Calculated properties

crystal & symmetry & method & remark & result \\
\hline
Ca$_{2}$PdCu$_{3}$Sb$_{4}$ & P$\bar{4}$m2 & r2SCAN & - & absolute value of eQV_zz/h at the palladium nucleus 6.68 MHz; highest NQR transition frequency for Pd 2.01 MHz \\
Mg$_{2}$CoIrAs$_{2}$ & Ibam & r2SCAN & - & product of resistivity and electron mean free path along the least favourable axis 57.8 ×10⁻¹⁶ Ω m² \\
ScFe2BP & I4mm & r2SCAN & - & ⟨μ$_{spin}$(Fe)⟩ including induced moments 2.37 μ_B \\
Sc$_{2}$Rh$_{12}$Si$_{7}$ & P$\bar{3}$ & r2SCAN & - & optical absorption per unit volume of a small spherical particle in water between 400 and 700 nm 17 μm²/μm³; optical absorption per unit volume of a small spherical particle in water between 700 and 1350 nm 4.1 μm²/μm³ \\
Rh$_{3}$Ir$_{3}$Pt & R$\bar{3}$ & r2SCAN & - & intensity reflection coefficient at 450 nm 77 %; intensity reflection coefficient at 550 nm 79 %; intensity reflection coefficient at 633 nm 80 %; intensity reflection coefficient at 650 nm 80 % \\
ordered ScSe$_{0.2}$S$_{0.8}$ & Immm & r2SCAN & - & first-neighbor distance r(Sc–S) 2.57 Å; first-neighbor distance r(Sc–Se) 2.63 Å \\
Ce$_{2}$Te$_{5}$ & Cmcm & r2SCAN+rVV10 & - & heat of formation -1.3 eV/atom \\
Y2InCl7 & Pnma & r2SCAN+rVV10 & - & first-neighbor distance r(Y–Cl) 2.68 Å; first-neighbor distance r(In–Cl) 3.30 Å \\
KAl2(PO4)2F·4H2O & Pba2 & r2SCAN+rVV10 & - & principal component of the electric field gradient at the potassium site -2.77 ×10²¹ V/m²; EFG asymmetry parameter η at the K site 0.98; absolute value of eQV_zz/h at the potassium nucleus 4.04 MHz; highest NQR transition frequency for K 2.32 MHz; principal component of the electric field gradient at the aluminum site 0.53 ×10²¹ V/m²; EFG asymmetry parameter η at the Al site 0.61 \\
NiCuAl & Cmcm & r2SCAN & - & hyperbolic spectral bandwidth Δ(ħω) 0.00 eV; avg. Im ε$_{inter}$ for λ from 800 to 2500 nm 30 \\
CoInSn$_{2}$Te & P4/mmm & r2SCAN+rVV10 & - & product of resistivity and electron mean free path along the least favourable axis 110 ×10⁻¹⁶ Ω m² \\
In$_{4}$GaBi$_{3}$ & C2/m & r2SCAN+rVV10 & - & number of 5s electrons per indium atom in filled states 1.3; barycentre of the filled part of the In 5s band referenced to the Fermi energy -4.88 eV; number of 5p electrons per indium atom in filled states 1.7; barycentre of the filled part of the In 5p band referenced to the Fermi energy -3.60 eV; number of 4s electrons per gallium atom in filled states 1.3; barycentre of the filled part of the Ga 4s band referenced to the Fermi energy -5.66 eV \\
ScMnGa$_{2}$ & Cmcm & r2SCAN & metallic, and in good metals electrons carry most of the heat & bulk-to-shear modulus ratio 1.48; longitudinal wave speed c$_{L}$ 5.39 km s⁻¹; shear sound velocity 3.21 km s⁻¹; mean sound speed 3.56 km s⁻¹; θ$_{Debye}$ 413 K; minimal lattice thermal conductivity (k$_{min}$) 1.0 W m-1 K-1 \\
Sr3Ca5Mn5Ti3O24 & P1 & r2SCAN+U & - & atomic volume 11 Å3/atom \\
TaNbB & Cmcm & r2SCAN & - & Ta 5d PDOS at E$_{F}$ (states/eV/Ta atom) 0.60; Nb 4d PDOS at E$_{F}$ (states/eV/Nb atom) 0.61; B 2p PDOS at E$_{F}$ (states/eV/B atom) 0.11 \\
MgCuZn3 & Cmcm & r2SCAN & - & CIE L* 91; a* value 0.00; yellowness (b*) 1; chroma in the CIE L*a*b* colour space 1 \\